Calculated properties

Ca2TiSnO6 (P4/mmm, No. 123) by GGA-PBEsol (remark: doubtful) => electron band mass 0.62 m₀
titania (P3_221, No. 154) by GFN1-xTB (tight binding) (remark: doubtful) => hole conductivity effective mass (directional harmonic mean) 2.647 m₀ [experiment: TiO2 (anatase, I41/amd): hole mass = 0.8 m_e]
TiMoSTe3 (P3m1, No. 156) by PW91 => calculated minimum direct energy gap 0.420 eV
chromium(VI) oxide (Ama2, No. 40), uniaxial [001] strain of -0.75% by PBE+D3(BJ) => static dielectric constant 6.6
sodium metaantimonite (P4mm, No. 99), under biaxial strain of +2% in the (110) plane by LDA => mean clamped-ion dielectric constant 6.580, long-wavelength refractive index n∞ averaged over polarisation directions 2.565
CuVSSe (Pmm2), +1% biaxial strain in the (001) plane by LDA => mean density of states in a window of roughly ±0.2 eV centred on EF 0.439 states/eV per atom, Fermi-surface average of vF 2.549 10⁵ m/s, spin polarisation of the electronic states near the Fermi level 99.16 %, highest spin moment of any atom 2.210 μB, strain energy per atom 0.887 meV per atom, average in-plane normal stress (+ tensile, − compressive) 0.749 GPa
Pb2Sn4S3Se3 (P2/m), -1.6% biaxial strain in the (001) plane by MACE-MPA-0 (machine-learned potential) => cell volume per atom 27.0 Å³/atom
Co2Pt5RuSi8 (Cm, No. 8) by GGA-PBEsol => cell volume per atom 13.8 Å³/atom